When the tin-oxygen pair (SnC–OC) in C (Fd-3m, no. 227) (charge -1, spin 1/2, about C1 symmetry, nucleus: C with 1 O at 1.30 Å and 3 C at 1.50 to 1.55 Å, 3.06 Å from the atom with the most spin) is calculated with DFT-HSE06, the isotropic ¹³C hyperfine coupling a is 28.8 MHz, the axial ¹³C hyperfine coupling b (A∥ = a + 2b) is 5.30 MHz, the net spin on the atom (in its Voronoi cell) is 0.035 electrons, the net s spin on the atom (in its PAW sphere) is 0.004 electrons and the net p spin on the atom (in its PAW sphere) is 0.024 electrons.
We ran r2SCAN on HSE06 geometries on a gold-for-silicon substitution (AuSi) in 3C-CSi (F-43m, no. 216) (3C polytype, charge +2, spin 1/2, about C3v symmetry, nucleus: C with 3 Si at 1.88 to 1.91 Å and 1 Au at 2.09 Å, 3.45 Å from the atom with the most spin, mean of 3 alike) (remark: in a test radical the isotropic part was over 25% off the all-electron value) and found that its isotropic ¹³C hyperfine coupling a is 8.57 MHz and its axial ¹³C hyperfine coupling b (A∥ = a + 2b) is 7.54 MHz.